First-principles data

- WMo2CoRu intermetallic (Fmm2, orthorhombic): r2SCAN (remark: doubtful: the cell and its end members may not have kept one structure) WMo2Co2–WMo2Ru2 mixing energy (I4mm endmembers as reference) 29.42 meV per atom